Formula & Symmetry & System & Functional & Remark & Result \\
\hline
clean (2 × 1) Si(001) surface & - & band of the Si-H stretch of SiH2 bonded to Ge and Si (one mode per cell) at the reacting site after the step Si2H6(g) → Si2H5* + H* (at the two atoms of one dimer (bare Si and bare Ge)), 2.4 nm² supercell & r2SCAN+rVV10 & not checked against measurements; this method's intensities are noisy on Si and Ge, and weak ones by twofold or more; the product may have lower forms & surface-normal component of the infrared intensity per cell 4.9 km/mol \\
Mo(C$_6$H$_6$)* → Mo* + C$_6$H$_6$* on the Mo(110) surface & - & - & rev-vdW-DF2 & this method puts whole depositions too far uphill & ΔE$_{rxn}$ (species adsorbed separately) 0.02 eV \\
gas-phase reaction ZnH(SMe) → ZnH + SMe & - & - & PBE0-D3(BJ) & not checked against measurements & bond dissociation enthalpy, ΔH_298 318.5 kJ mol⁻¹; entropy of reaction at 298 K and 1 bar 137 J/(mol K) \\
isolated neutral C–Lu diatomic system & - & lowest electronic state found, classical scattering, repulsive part of the potential, vs. center-of-mass energy & scalar-relativistic MP2 & not checked against measurements; less sure, as one determinant describes the pair poorly & diffusion cross section at 100 eV 2.52 Å²; diffusion cross section at 300 eV 1.54 Å²; diffusion cross section at 1000 eV 0.765 Å²; diffusion cross section at 3000 eV 0.359 Å² \\
Si$_3$N$_4$/Si(001) stack & - & N atom (bonded to 3 Si at 1.75 to 1.79 Å; 2.9 Å from the defect's centre; 2.9 Å into the amorphous Si3N4 from the interface) at interstitial H (charge +1; 1.5 Å into the amorphous Si3N4 from the interface) in a stack & HSE06 ΔSCF & atoms' shifts narrowly missed their lab check; one small model of the interface & E$_B$(N 1s, with defect) − E$_B$(N 1s, same atom without defect) 0.85 eV \\
hydrolytic cleavage of the Si-Si bond of Si(OH)$_3$-SiH$_3$ in liquid water (cluster model for Si) & - & +4 explicit H2O, pure H2O, associative & ωB97M-V/SMD//B3LYP-D4 & this method missed its lab check & Gibbs free energy barrier at 25 °C (largest rise from the reactants or any preceding minimum) 92.8 kJ mol⁻¹; log10 of the Eyring rate constant per bond (s⁻¹) in pure water at 25 °C -3.5 \\
hydroxylated (0001) surface of α-Al$_2$O$_3$ with a bridging OH density of 15.3 nm⁻² & - & O atom (bonded to W) of intact adsorbed WOF4, θ = 0.73 nm⁻² & PBEsol ΔSCF on r2SCAN+rVV10 geometries & not checked against measurements; less sure, as electrons probably drifted into a level that the hole pulls down & O 1s binding energy minus that of O bonded to W in gaseous WOF$_4$ -3.05 eV \\
H-passivated Si(001)-(2×1) with −3.0% biaxial in-plane strain & - & neutral As atom on Si's site, surface cell area 2.22 nm² & HSE06-D3(BJ)//r2SCAN+rVV10 & r2SCAN+rVV10 missed its lab check; its electronic state is in doubt & E$_{seg}$(9→1), top layer, negative = favourable 0.47 eV; energy change on moving the atom from the ninth to the second layer 0.08 eV; third-layer segregation energy between the dimer rows, referenced to the ninth layer, negative if favourable 0.22 eV; segregation energy from the ninth to the third atomic layer (under a dimer row), negative if favourable 0.00 eV; segregation energy to the 4th atomic layer from the 9th, between the dimer rows (negative = energetically favored) 0.11 eV; E(layer 4, under a dimer row) − E(layer 9) 0.00 eV \\
gas-phase reaction BiH2Me → BiH + CH4 & - & - & r2SCAN-D4//PBE0-D3(BJ) & not checked against measurements; spin-orbit coupling is treated only roughly & ΔH(298 K) of reaction -31.8 kJ mol⁻¹ \\
a-Ga$_2$O$_3$ & - & Ga atom (bonded to 4 O; to 5 O without the defect; 3.24 Å from the defect) at interstitial H (charge -1; as a hydroxyl; nearest metals Ga at 2.4 Å, Ga at 2.4 Å, Ga at 2.5 Å, Ga at 2.8 Å and Ga at 3.2 Å) & HSE06 on r2SCAN geometries & such values missed their lab check; a learned potential made the glass; metals trap two of the electrons, and in HSE06 such forms are almost never as stable as charge +1; includes a lasting rearrangement of the glass; the sign means little, as η is near 1 & nuclear quadrupole coupling constant C_Q of ⁷¹Ga 19.9 MHz \\
fcc Rh(111) with one adsorbed C atom per cell & - & 100 Å² surface cell & LAK + Boltzmann transport & the same calculation in r2SCAN missed its lab check & surface diffuseness 1 − p (0 = fully specular) 0.811; one surface's contribution to (ρ − ρ$_0$)d in a thick film 4.20 μΩ cm nm; per-defect diffuse scattering cross section 15.7 Å²; added resistivity × thickness versus the clean surface, scaled to one defect per nm² 0.81 μΩ cm nm \\
gas-phase dissociation Zr(NMe2)(OH)⁻ → Zr(NMe2) + OH⁻ & - & - & ωB97M-V//ωB97X-D3(BJ) & not checked against measurements; a ground state's spin is unsure & dissociation energy at 0 K 4.20 eV \\
rutile-phase TiO$_2$ containing 2 Al in place of Ti and 1 vacant O site per 24 formula units & - & lowest arrangement found, stress-free, space group Amm2, the ideal rutile cell's axes a ≤ b, single domain at 0 K and fixed strain & LDA & the same calculation in r2SCAN+rVV10 missed its lab check; functionals disagree on whether it's polar; the cell is polar, so this may be a frozen ferroelectric's response; undoped rutile TiO2 comes out much too soft & c-axis large-signal dielectric constant κ for a ±1 MV/cm field swing 195; field-induced polarization at 1 MV/cm along the c axis 17.22 μC/cm2; energy stored per unit volume in a 1 MV/cm field parallel to c 7.32 J/cm³ \\
I1 stacking fault on (0 0 0 1) with displacement vector 1/6[2 0 -2 3] in hcp Ru & - & - & LAK + Landauer transport & the same calculation in r2SCAN missed its lab check & specific resistance 0.207 fΩ m²; 1 − T̄ (T̄ = mean electron transmission probability) 25.8 %; areal Landauer conductance 1.247 ×10¹⁵ S/m² \\
zircon-type hafnium silicate & - & O vacancy, charge +1, spin 1/2, about Cs symmetry, nucleus: O with 1 Si at 1.66 Å and 2 Hf at 2.14 to 2.26 Å, 3.88 Å from the atom with the most spin & DD-PBE0 on HSE06 geometries & this charge is never the stable one & isotropic hyperfine interaction with the oxygen-17 nucleus -8.48 MHz; oxygen-17 anisotropic hyperfine constant b, defined by A∥ = a + 2b -1.60 MHz; Voronoi atomic spin population ρ 0.030 electrons \\
adlayer of EtCp on Al-terminated RuAl(100) & - & 1.61 nm² surface supercell & rev-vdW-DF2 & - & surface work function at 0.6 adsorbates/nm² 3.39 eV; adsorbate Bader charge, averaged over the adlayer, at 0.6 adsorbates/nm² -0.82 e; surface work function at 1.2 adsorbates/nm² 3.37 eV; adsorbate Bader charge, averaged over the adlayer, at 1.2 adsorbates/nm² -0.82 e; surface work function at 1.9 adsorbates/nm² 3.41 eV; adsorbate Bader charge, averaged over the adlayer, at 1.9 adsorbates/nm² -0.81 e \\
LiTaO$_3$ (lithium tantalate) & #161 & LiNbO$_3$-type phase, stretched in the [2-1-10] direction under uniaxial stress conditions & RPBE & not checked against measurements & ε$_{eng}$ at peak tensile stress 6.8 % \\
gaseous NbOBr2⁺ & - & singlet, cation of: dibromooxoniobium & ωB97X-D3(BJ) & - & Hirshfeld partial charge on niobium 1.11 e; Hirshfeld partial charge on oxygen -0.24 e; per-atom Br Hirshfeld charge 0.06 e \\
amorphous phase of InGaZnO$_4$ (270 K/ps quench) & - & Ga atom (bonded to 5 O at 1.89 to 2.09 Å), sample 4, generated by quenching, no defect introduced & r2SCAN & such values missed their lab check; a learned potential made the glass & nuclear quadrupole coupling constant C_Q of ⁷¹Ga 15.9 MHz; asymmetry parameter of the nuclear quadrupole interaction 0.62 \\
the reaction IrO(cod)* → Ir(cod)* + O* on Ir(111) & - & cod: 1,5-cyclooctadiene & r2SCAN+rVV10//rev-vdW-DF2 & this method puts whole depositions too far uphill & ΔE$_{rxn}$ (species adsorbed separately) -0.28 eV \\
t-HfO$_2$ (001) slab in vacuum (P42/nmc, 5 cation layers) & - & pristine surface, indexed using lattice parameters 3.6, 3.6 and 5.2 Å & one-shot HSE06 on r2SCAN+rVV10 orbitals and geometries & not checked against measurements; it may have no barrier to the lower form; only metastable; the k-mesh can miss a band edge & electron affinity (EA) based on the bulk conduction band edge, averaged over the top and bottom surfaces 2.65 eV \\
amorphous In-Zn oxide (In:Zn = 1:3) & - & nearest metal to an H on metal at an O vacancy holding one H (charge -1; with two electrons trapped on metals) & HSE06 ΔSCF on r2SCAN geometries & not checked against measurements; a learned potential made the glass; without the cell's charged background, about 0.2 eV higher per unit of positive charge; most sites may ionize in a larger cell; some sites include a lasting rearrangement of the glass; most sites are probably less stable than at charge +1 & Zn 2p XPS binding-energy shift from the element's average in the defect-free film (mean over 8 Zn-occupied sites) 0.09 eV; min. ΔBE(Zn 2p) (8 Zn sites, vs. mean Zn BE of the defect-free film) -0.30 eV; E$_b$(Zn 2p, highest of 8 Zn sites) − E$_b$(Zn 2p, defect-free film mean) 0.62 eV \\
Ni adsorbed on free-standing single-layer GaS & - & - & rev-vdW-DF2 & the same atoms are lower as another defect; an unsure charge correction; such values missed their lab check & (−/2−) charge transition level above the VBM 2.93 eV; (−/2−) charge transition level below the CBM -0.50 eV; Fermi-level position of the -1/-2 charge-state transition, with the vacuum level as zero -3.52 eV \\
isolated Ag atom on substrate-free 1H-WSe$_2$ single layer with a same-side Se vacancy pair on nearest-neighbour sites of the upper face & - & - & HSE06+rVV10 on r2SCAN+rVV10 geometries & not checked against measurements & crossing barrier from the upper face to the lower face, with the landed adatom as initial state 4.60 eV; E$_a$ for penetration of the sheet from below, from the landing site 2.85 eV \\